Computed values

transition-state theory on ωB97M-V//r2SCAN+rVV10 predicts that the reaction N-H* + Si3H8 → N-SiH(SiH3)2* + H2 on amorphous Si2N2O functionalized with NH2 at 1.7/nm², OH at 3.4/nm² and NH at 3.4/nm² (1.18 nm² cell, gas at 10 Pa) (remark: r2SCAN+rVV10 missed its lab check on sticking probabilities; its edge-sharing tetrahedra may be unusually reactive; one patch of a glass that a learned potential made; the slab has a lower form; with estimated vibrations) has a log₁₀ of the net reaction rate per surface site (s⁻¹) at 150 °C, side reactions ignored of -14.9, a log₁₀ of the net reaction rate per surface site (s⁻¹) at 250 °C, side reactions ignored of -12.3, a log₁₀ of the net reaction rate per surface site (s⁻¹) at 350 °C, side reactions ignored of -10.5 and a log₁₀ of the net reaction rate per surface site (s⁻¹) at 450 °C, side reactions ignored of -9.3.
transition-state theory on r2SCAN+rVV10 gives the reaction [C2H5O]* + Hf(NEtMe)4 → NEtMe* + [C2H5O]Hf(NEtMe)3 (Hf(NEtMe)4 = tetrakis(ethylmethylamido)hafnium) at a full inhibitor layer of ethanol (bound by EtOH → C2H5O* + ½ H2; 4.7 per nm²), less one molecule per cell, on bare copper(111) (1.48 nm² cell, gas at 10 Pa) (remark: not checked against measurements; with estimated vibrations) a log₁₀ of the net reaction rate per surface site (s⁻¹) at 150 °C, side reactions ignored of -6.4, a log₁₀ of the net reaction rate per surface site (s⁻¹) at 250 °C, side reactions ignored of -6.0 and a log₁₀ of the net reaction rate per surface site (s⁻¹) at 350 °C, side reactions ignored of -5.7.
transition-state theory on rev-vdW-DF2//r2SCAN+rVV10 gives the reaction SiMe3(NHSiMe3) → SiMe3* + NHSiMe3* (SiMe3(NHSiMe3) = hexamethyldisilazane) on pristine TiN(100) (1.16 nm² cell, gas at 10 Pa) (remark: this method missed its lab check on sticking probabilities; crowded by its periodic images; the product can fall back, so it assumes a further step that takes 1 s) a log₁₀ of the net reaction rate per surface site (s⁻¹) at 150 °C, side reactions ignored of -10.8, a log₁₀ of the net reaction rate per surface site (s⁻¹) at 250 °C, side reactions ignored of -9.7, a log₁₀ of the net reaction rate per surface site (s⁻¹) at 350 °C, side reactions ignored of -10.0 and a log₁₀ of the net reaction rate per surface site (s⁻¹) at 450 °C, side reactions ignored of -10.4.
transition-state theory on r2SCAN+rVV10 gives the reaction MoF6 → MoF5* + F* (opening one of the surface's Si-N bonds) on amorphous Si3N4 with 4.3 NH2 and 4.3 NH per nm² (1.16 nm² cell, gas at 10 Pa) (remark: this method missed its lab check on sticking probabilities; its edge-sharing tetrahedra may be unusually reactive; one patch of a glass that a learned potential made; the product can fall back, so it assumes a further step that takes 1 s; the slab has a lower form; with estimated vibrations) a log₁₀ of the net reaction rate per surface site (s⁻¹) at 150 °C, side reactions ignored of 4.2, a log₁₀ of the net reaction rate per surface site (s⁻¹) at 250 °C, side reactions ignored of 3.6, a log₁₀ of the net reaction rate per surface site (s⁻¹) at 350 °C, side reactions ignored of 0.9 and a log₁₀ of the net reaction rate per surface site (s⁻¹) at 450 °C, side reactions ignored of -1.1.
transition-state theory on HSE06-D3(BJ)//r2SCAN+rVV10 predicts that the reaction HfCl4 → HfCl3* + Cl* at a full inhibitor layer of methanesulfonic acid (bound by MeSO3H + OH* → CH3SO3* + H2O; 4.2 per nm²), less one molecule per cell, on amorphous HfO2 with 6.7×10¹⁴ OH/cm² (1.19 nm² cell, gas at 10 Pa) (remark: not checked against measurements; one patch of a glass that a learned potential made; other bonds change too; the product can fall back, so it assumes a further step that takes 1 s; the reference layer relaxed to a lower form; with estimated vibrations) has a log₁₀ of the net reaction rate per surface site (s⁻¹) at 150 °C, side reactions ignored of -8.5, a log₁₀ of the net reaction rate per surface site (s⁻¹) at 250 °C, side reactions ignored of -7.8 and a log₁₀ of the net reaction rate per surface site (s⁻¹) at 350 °C, side reactions ignored of -8.7.
transition-state theory on rev-vdW-DF2//r2SCAN+rVV10 predicts that the reaction [C5H7O2]* + Mo(cht)(CO)3 → [C5H7O2]Mo(cht)(CO)2* + CO (Mo(cht)(CO)3 = tricarbonyl(cycloheptatriene)molybdenum) at a full inhibitor layer of acetylacetone (enol) (bound by Hacac + OH* → C5H7O2* + H2O; 3.6 per nm²), less one molecule per cell, on amorphous Al2O3 with 7.2×10¹⁴ OH/cm² (1.11 nm² cell, gas at 10 Pa) (remark: not checked against measurements; a lower path may exist; from a constrained structure, not a true saddle; one patch of a glass that a learned potential made; the slab has a lower form; the top may be a constrained point on the way into the layer; with estimated vibrations) has a log₁₀ of the net reaction rate per surface site (s⁻¹) at 150 °C, side reactions ignored of -29.2, a log₁₀ of the net reaction rate per surface site (s⁻¹) at 250 °C, side reactions ignored of -24.0 and a log₁₀ of the net reaction rate per surface site (s⁻¹) at 350 °C, side reactions ignored of -20.5.
transition-state theory on rev-vdW-DF2//r2SCAN+rVV10 gives the reaction MoO2Cl2 → MoOCl2* + O* at a full inhibitor layer of (dimethylamino)trimethylsilane (bound by SiMe3(NMe2) → SiC5H14N* + ½ H2; 2.0 per nm²), less one molecule per cell, on bare cobalt(0001) (1.47 nm² cell, gas at 10 Pa) (remark: not checked against measurements; the product can fall back, so it assumes a further step that takes 1 s; with estimated vibrations) a log₁₀ of the net reaction rate per surface site (s⁻¹) at 250 °C, side reactions ignored of -4.9, a log₁₀ of the net reaction rate per surface site (s⁻¹) at 400 °C, side reactions ignored of -3.8 and a log₁₀ of the net reaction rate per surface site (s⁻¹) at 550 °C, side reactions ignored of -3.1.
transition-state theory on rev-vdW-DF2//r2SCAN+rVV10 predicts that the reaction [C5H9O2]* + Hf(NMe2)4 → NMe2* + [C5H9O2]Hf(NMe2)3 (Hf(NMe2)4 = tetrakis(dimethylamido)hafnium) at a full inhibitor layer of pivalic acid (bound by tBuCOOH + OH* → C5H9O2* + H2O; 2.8 per nm²), less one molecule per cell, on amorphous SiO2 with 4.1×10¹⁴ OH/cm² (1.45 nm² cell, gas at 10 Pa) (remark: not checked against measurements; an unconfirmed saddle; one patch of a glass that a learned potential made; the separated products may be too high; the slab has a lower form; with estimated vibrations) has a log₁₀ of the net reaction rate per surface site (s⁻¹) at 150 °C, side reactions ignored of -13.0, a log₁₀ of the net reaction rate per surface site (s⁻¹) at 250 °C, side reactions ignored of -11.6 and a log₁₀ of the net reaction rate per surface site (s⁻¹) at 350 °C, side reactions ignored of -10.6.
transition-state theory on r2SCAN+rVV10 predicts that the reaction O-H* + HfCl4 → O-HfCl3* + HCl at a full inhibitor layer of 3-hexyne (bound by hexyne + H* → C6H11*; 2.8 per nm²), less one molecule per cell, on native copper oxide modeled as Cu2O(100) with 5.6 bridging OH nm⁻² (1.43 nm² cell, gas at 10 Pa) (remark: not checked against measurements; an unconfirmed saddle; other bonds change too; with estimated vibrations) has a log₁₀ of the net reaction rate per surface site (s⁻¹) at 150 °C, side reactions ignored of 4.2, a log₁₀ of the net reaction rate per surface site (s⁻¹) at 250 °C, side reactions ignored of 4.1 and a log₁₀ of the net reaction rate per surface site (s⁻¹) at 350 °C, side reactions ignored of 4.1.
transition-state theory on r2SCAN+rVV10 predicts that the reaction CF3C2H4SH → C3H4F3S* + H* (by C-H scission) on bare ruthenium(0001) (1.01 nm² cell, gas at 10 Pa) (remark: this method missed its lab check on sticking probabilities; assumes that the H is carried off; with estimated vibrations) has a log₁₀ of the net reaction rate per surface site (s⁻¹) at 150 °C, side reactions ignored of 4.3, a log₁₀ of the net reaction rate per surface site (s⁻¹) at 250 °C, side reactions ignored of 4.3, a log₁₀ of the net reaction rate per surface site (s⁻¹) at 350 °C, side reactions ignored of 4.3 and a log₁₀ of the net reaction rate per surface site (s⁻¹) at 450 °C, side reactions ignored of 4.2.
transition-state theory on r2SCAN+rVV10 gives the reaction Ru(C6H6)(chd) → C12H13Ru* + H* (by C-H scission; Ru(C6H6)(chd) = (benzene)(1,3-cyclohexadiene)ruthenium) on bare Mo(110) (1.12 nm² cell, gas at 10 Pa) (remark: this method missed its lab check on sticking probabilities; assumes that the H is carried off; crowded by its periodic images; the adsorbed molecule has a nearly broken bond) a log₁₀ of the net reaction rate per surface site (s⁻¹) at 150 °C, side reactions ignored of -2.1, a log₁₀ of the net reaction rate per surface site (s⁻¹) at 250 °C, side reactions ignored of 0.7, a log₁₀ of the net reaction rate per surface site (s⁻¹) at 350 °C, side reactions ignored of 2.7 and a log₁₀ of the net reaction rate per surface site (s⁻¹) at 450 °C, side reactions ignored of 3.8.
transition-state theory on r2SCAN+rVV10 predicts that the reaction [C2H3O2]* + MoCl5 → Cl* + [C2H3O2]MoCl4* at a full inhibitor layer of acetic acid (bound by AcOH → C2H3O2* + ½ H2; 7.4 per nm²) on bare tungsten(110) (1.48 nm² cell, gas at 10 Pa) (remark: not checked against measurements; each molecule is taken to wait as the bound ion; the adsorbed precursor is ionized, so this holds only at about one per cell; the product can fall back, so it assumes a further step that takes 1 s; with estimated vibrations) has a log₁₀ of the net reaction rate per surface site (s⁻¹) at 250 °C, side reactions ignored of -16.3, a log₁₀ of the net reaction rate per surface site (s⁻¹) at 400 °C, side reactions ignored of -10.5 and a log₁₀ of the net reaction rate per surface site (s⁻¹) at 550 °C, side reactions ignored of -10.0.
transition-state theory on optB88-vdW//r2SCAN+rVV10 gives the reaction O-H* + Mo(NMe2)4 → O-Mo(NMe2)3* + HNMe2 (Mo(NMe2)4 = tetrakis(dimethylamido)molybdenum) on OH-terminated wz-CoO(0001), 5.7 bridge-bonded OH per nm², a model for cobalt's native oxide (1.40 nm² cell, gas at 10 Pa) (remark: r2SCAN+rVV10 missed its lab check on sticking probabilities; a spin crossing wasn't calculated; an electron probably moves on adsorption; includes a rearrangement of the surface; its electronic state is in doubt; this method nearly closes the oxide's gap) a log₁₀ of the net reaction rate per surface site (s⁻¹) at 150 °C, side reactions ignored of 2.2, a log₁₀ of the net reaction rate per surface site (s⁻¹) at 250 °C, side reactions ignored of 3.9, a log₁₀ of the net reaction rate per surface site (s⁻¹) at 350 °C, side reactions ignored of 4.1 and a log₁₀ of the net reaction rate per surface site (s⁻¹) at 450 °C, side reactions ignored of 4.1.
transition-state theory on r2SCAN+rVV10 predicts that the reaction MoO2Cl2 → MoOCl2(H)* + O* (in which the surface's Si-Si bond parts, with what it took from the surface in brackets) on Si(100)-(2×1):OH,H (one pair per dimer, OH confined to one side of the dimer row) (1.18 nm² cell, gas at 10 Pa) (remark: this method missed its lab check on sticking probabilities; other bonds change too; with estimated vibrations) has a log₁₀ of the net reaction rate per surface site (s⁻¹) at 150 °C, side reactions ignored of -4.4, a log₁₀ of the net reaction rate per surface site (s⁻¹) at 250 °C, side reactions ignored of -3.8, a log₁₀ of the net reaction rate per surface site (s⁻¹) at 350 °C, side reactions ignored of -3.4 and a log₁₀ of the net reaction rate per surface site (s⁻¹) at 450 °C, side reactions ignored of -3.0.
transition-state theory on optB88-vdW//r2SCAN+rVV10 predicts that the reaction [C2H5O]* + MoCl5 → Cl* + [C2H5O]MoCl4 at a full inhibitor layer of ethanol (bound by EtOH + OH* → C2H5O* + H2O; 4.1 per nm²) on amorphous TiO2 with 4.1×10¹⁴ OH/cm² (1.46 nm² cell, gas at 10 Pa) (remark: not checked against measurements; from a constrained structure, not a true saddle; in the adsorbed product the ligand only bridges to the surface; one patch of a glass that a learned potential made; the constraint may raise the top; the products lie above the transition state; the separated products may be too high; with estimated vibrations) has a log₁₀ of the net reaction rate per surface site (s⁻¹) at 250 °C, side reactions ignored of 4.1.
transition-state theory on rev-vdW-DF2//r2SCAN+rVV10 predicts that the reaction O-H* + HfCpCl3 → O-Hf(C5H5)Cl2* + HCl (HfCpCl3 = trichloro(cyclopentadienyl)hafnium) on hydroxylated monoclinic ZrO2(-111), with 4.5 bridging OH per nm² (1.33 nm² cell, gas at 10 Pa) (remark: this method missed its lab check on sticking probabilities; a higher saddle may lie on the way; an unconfirmed saddle; an upper limit; includes a rearrangement of the surface; with estimated vibrations) has a log₁₀ of the net reaction rate per surface site (s⁻¹) at 150 °C, side reactions ignored of -4.3, a log₁₀ of the net reaction rate per surface site (s⁻¹) at 250 °C, side reactions ignored of -1.1, a log₁₀ of the net reaction rate per surface site (s⁻¹) at 350 °C, side reactions ignored of 1.0 and a log₁₀ of the net reaction rate per surface site (s⁻¹) at 450 °C, side reactions ignored of 2.6.